First-principles data

freestanding rutile-type SnO₂ (P42/mnm) nanosheet with (001) faces and a thickness of 5 cation layers, adsorbate-free by HSE06 on r²SCAN+rVV10 geometries (remark: not checked against measurements; the k-mesh can miss a band edge) -> electron affinity (from the bulk band edge, mean of both faces) 4.64 eV
zincblende gallium monophosphide (F4̄3m, no. 216), interstitial Ga, charge +2, spin 1/2, about Td symmetry, nucleus: P with 4 Ga at 2.34 to 2.37 Å, 5.96 Å from the atom with the most spin, mean of 12 alike by HSE06 (remark: the isotropic part lacks core polarization) -> isotropic ³¹P hyperfine coupling a 7.74 MHz, axial ³¹P hyperfine coupling b (A∥ = a + 2b) 2.88 MHz